Calculated properties

- gas-phase ion-pair formation e⁻ + BCl2(NMe2) → BCl2⁻ + NMe2⁺ (rearranged) + e⁻: PBE0-D3(BJ)//ωB97X-D3(BJ) (remark: not checked against measurements) thermochemical threshold at 0 K 9.91 eV
- gas-phase dissociative ionization e⁻ + TiCl2(OMe)2 → TiCl(OMe)2⁺ + Cl + 2 e⁻: CCSD(T)//ωB97X-D3(BJ) (remark: not checked against measurements; some of this molecule's thresholds have a large triples correction) thermochemical threshold at 0 K 11.51 eV
- gas-phase dissociative ionization e⁻ + WCl4(OiPr)2 → WCl3(OiPr)2⁺ + Cl + 2 e⁻: B2GP-PLYP-D3(BJ)//ωB97X-D3(BJ) (remark: not checked against measurements) thermochemical threshold at 0 K 9.71 eV
- electron-induced heterolytic dissociation Co(CO)2(NO)(PH3) → Co(CO)2(NO)⁻ + PH3⁺ in the gas phase: CCSD(T)//ωB97X-D3(BJ) (remark: not checked against measurements; some of this molecule's thresholds have a large triples correction) thermochemical threshold at 0 K 9.53 eV
- gas-phase dissociative ionization e⁻ + SiF3(NHtBu) → SiF2(NHtBu)⁺ + F + 2 e⁻: CCSD(T)//ωB97X-D3(BJ) (remark: not checked against measurements) thermochemical threshold at 0 K 14.09 eV
- gas-phase dissociative ionization e⁻ + ScCl3(PMe3) → ScCl2(PMe3) + Cl⁺ + 2 e⁻: B2GP-PLYP-D3(BJ)//ωB97X-D3(BJ) (remark: not checked against measurements) thermochemical threshold at 0 K 18.46 eV
- the gas-phase dissociative electron attachment e⁻ + ZrCl3(NiPr2) → ZrCl3⁻ + NiPr2: PBE0-D3(BJ)//ωB97X-D3(BJ) (remark: not checked against measurements; a ground state's spin is unsure) thermochemical threshold at 0 K 2.59 eV
- gas-phase dissociative electron attachment e⁻ + SiCl3(StBu) → SiCl3 + StBu⁻: CCSD(T)//ωB97X-D3(BJ) (remark: not checked against measurements) thermochemical threshold at 0 K 1.71 eV
- gas-phase dissociative ionization e⁻ + LaH(NEtMe)2 → La(NEtMe)2 + H⁺ + 2 e⁻: ωB97M-V//ωB97X-D3(BJ) (remark: not checked against measurements) thermochemical threshold at 0 K 16.51 eV
- gas-phase dissociative electron attachment e⁻ + Co(CO)(NO)(py) → Co(CO)(py)⁻ + NO, py: pyridine: r2SCAN-D4//ωB97X-D3(BJ) (remark: not checked against measurements; a ground state's spin is unsure) thermochemical threshold at 0 K 1.35 eV
- the gas-phase ion-pair formation e⁻ + Ti(MeCp)H3 → Ti(MeCp)H2⁺ (rearranged) + H⁻ + e⁻: ωB97M-V//ωB97X-D3(BJ) (remark: not checked against measurements; unsure, as CCSD(T) disagrees) thermochemical threshold at 0 K 7.86 eV
- gas-phase dissociative ionization e⁻ + FeCpEt(CO)2 → FeEt(CO)2⁺ + Cp + 2 e⁻: PBE0-D3(BJ)//ωB97X-D3(BJ) (remark: not checked against measurements) thermochemical threshold at 0 K 10.08 eV
- gas-phase dissociative ionization e⁻ + ScCl3(NMe3) → ScCl2(NMe3) + Cl⁺ + 2 e⁻: ωB97M-V//ωB97X-D3(BJ) (remark: not checked against measurements) thermochemical threshold at 0 K 18.34 eV
- the gas-phase ion-pair formation e⁻ + MnCp(CO)(NCMe) → MnCp(CO)⁻ + MeCN⁺ + e⁻, NCMe: acetonitrile: PBE0-D3(BJ)//ωB97X-D3(BJ) (remark: not checked against measurements; a ground state's spin is unsure) thermochemical threshold at 0 K 11.74 eV
- electron-induced heterolytic dissociation Ni(CO)3(PH3) → Ni(CO)3⁻ + PH3⁺ in the gas phase: CCSD(T)//ωB97X-D3(BJ) (remark: not checked against measurements; some of this molecule's thresholds have a large triples correction) thermochemical threshold at 0 K 9.88 eV
- electron capture by gaseous Co(SiH3)(CO)4 with loss of CO and rearrangement of the resulting Co(SiH3)(CO)3⁻ ion: r2SCAN-D4//ωB97X-D3(BJ) (remark: not checked against measurements; the double hybrid and the other functionals disagree) thermochemical threshold at 0 K -0.61 eV
- gas-phase dissociative electron attachment e⁻ + Se(tBu)2 → Se(tBu) + tBu⁻: CCSD(T)//ωB97X-D3(BJ) (remark: not checked against measurements) thermochemical threshold at 0 K 2.47 eV
- gas-phase ion-pair formation e⁻ + NiMe2(tmeda) → NiMe2⁻ + tmeda⁺ + e⁻, tmeda: tetramethylethylenediamine: PBE0-D3(BJ)//ωB97X-D3(BJ) (remark: not checked against measurements) thermochemical threshold at 0 K 6.96 eV
- the gas-phase dissociative ionization e⁻ + W(CO)5(NMe3) → W(CO)4(NMe3)⁺ (rearranged) + CO + 2 e⁻: ωB97M-V//ωB97X-D3(BJ) (remark: not checked against measurements; far from the other functionals) thermochemical threshold at 0 K 8.44 eV
- gas-phase ion-pair formation e⁻ + Ga(OH)(Me-amd)2 → Ga(OH)(Me-amd)⁺ + Me-amd⁻ + e⁻, Me-amd: N,N'-dimethylacetamidinato: ωB97M-V//ωB97X-D3(BJ) (remark: not checked against measurements) thermochemical threshold at 0 K 7.74 eV
- gas-phase electron-impact dissociative ionization of Zr(iPr)Cl3 to ZrCl3⁺ + iPr + 2 e⁻: CCSD(T)//ωB97X-D3(BJ) (remark: not checked against measurements) thermochemical threshold at 0 K 10.63 eV
- gas-phase dissociative ionization e⁻ + TiPh(OMe)3 → Ti(OMe)3⁺ + Ph + 2 e⁻: B2GP-PLYP-D3(BJ)//ωB97X-D3(BJ) (remark: not checked against measurements) thermochemical threshold at 0 K 9.48 eV
- gas-phase dissociative electron attachment e⁻ + BMe2(hfac) → BMe(hfac)⁻ + CH3, hfac: hexafluoroacetylacetonato: B2GP-PLYP-D3(BJ)//ωB97X-D3(BJ) (remark: not checked against measurements) thermochemical threshold at 0 K -0.14 eV
- gas-phase dissociative ionization e⁻ + Ge(OH)(iPr-amd) → Ge(iPr-amd) + OH⁺ + 2 e⁻, iPr-amd: N,N'-diisopropylacetamidinato: ωB97M-V//ωB97X-D3(BJ) (remark: not checked against measurements) thermochemical threshold at 0 K 17.13 eV
- the gas-phase dissociative ionization e⁻ + Ru(acac)2(cod) → Ru(acac)2⁺ + cod + 2 e⁻, acac: acetylacetonato, cod: 1,5-cyclooctadiene: B2GP-PLYP-D3(BJ)//ωB97X-D3(BJ) (remark: not checked against measurements) thermochemical threshold at 0 K 8.99 eV
- gas-phase dissociative electron attachment e⁻ + Y(allyl)3 → Y(allyl)2 + allyl⁻: B2GP-PLYP-D3(BJ)//ωB97X-D3(BJ) (remark: not checked against measurements) thermochemical threshold at 0 K 2.79 eV
- gas-phase dissociative ionization e⁻ + IrCp(CO)(thf) → IrCp(CO) + THF⁺ + 2 e⁻, thf: tetrahydrofuran: PBE0-D3(BJ)//ωB97X-D3(BJ) (remark: not checked against measurements; a ground state's spin is unsure) thermochemical threshold at 0 K 10.14 eV
- gas-phase ion-pair formation e⁻ + SnCl3(NMe2) → SnCl3⁻ + NMe2⁺ (rearranged) + e⁻: ωB97M-V//ωB97X-D3(BJ) (remark: not checked against measurements) thermochemical threshold at 0 K 4.14 eV
- gas-phase dissociative electron attachment e⁻ + Co(NH2)(cod) → Co(NH2)⁻ + cod, cod: 1,5-cyclooctadiene: r2SCAN-D4//ωB97X-D3(BJ) (remark: not checked against measurements) thermochemical threshold at 0 K 1.48 eV
- the gas-phase dissociative ionization e⁻ + Co(vtms)(CO)(NO) → Co(vtms)(CO) + NO⁺ + 2 e⁻, vtms: vinyltrimethylsilane: ωB97M-V//ωB97X-D3(BJ) (remark: not checked against measurements; spin-contaminated) thermochemical threshold at 0 K 11.07 eV
- gas-phase dissociative ionization e⁻ + As(NH2)(OtBu)2 → As(OtBu)2 + NH2⁺ + 2 e⁻: r2SCAN-D4//ωB97X-D3(BJ) (remark: not checked against measurements) thermochemical threshold at 0 K 13.99 eV
- gas-phase ion-pair formation e⁻ + Ge(dmae)2 → Ge(dmae)⁺ + dmae⁻ + e⁻, dmae: 2-dimethylaminoethoxo: PBE0-D3(BJ)//ωB97X-D3(BJ) (remark: not checked against measurements) thermochemical threshold at 0 K 7.60 eV